Simulation summary

hexagonal Ti4HgGaN2 (No. 187) / r2SCAN meta-GGA / average net Bader charge per Ti atom 1.48 e / average net Bader charge per Hg atom -1.03 e / average net Bader charge per Ga atom -1.01 e / average net Bader charge per N atom -1.93 e